DFT results

vacuum-separated HfO2 (110) slab containing 8 cation planes and constructed from the non-centrosymmetric orthorhombic structure (space group Pca2_1), polar axis ∥ c, double-sided HCl adsorption at 1 per 36 Å² per face; r2SCAN+rVV10 (remark: the same calculation in HSE06 missed its lab check; sensitive to the arrangement of H; the k-mesh can miss a band edge); ionisation energy (from the bulk band edge, mean of both faces) 8.10 eV
vacuum-separated ZrO2 (011) slab containing 5 cation planes and constructed from the non-centrosymmetric orthorhombic structure (space group Pca2_1), bulk polarization along c, pristine surfaces; HSE06 on r2SCAN+rVV10 geometries (remark: this method missed its lab check; it may have no barrier to the lower form; only metastable; the k-mesh can miss a band edge); ionisation energy (from the bulk band edge, polarization's positive face) 6.18 eV; ionisation energy (from the bulk band edge, polarization's negative face) 7.61 eV
vacuum-separated Hf0.5Zr0.5O2 (110) slab containing 8 cation planes and constructed from the non-centrosymmetric orthorhombic structure (space group Pca2_1), polar along c, Hf and Zr ordered in alternate layers, after adsorption of 1 HF on each face of the 37 Å² cell; one-shot HSE06 on r2SCAN+rVV10 orbitals and geometries (remark: this method missed its lab check; sensitive to the arrangement of H; the k-mesh can miss a band edge); ionisation energy (from the bulk band edge, mean of both faces) 8.35 eV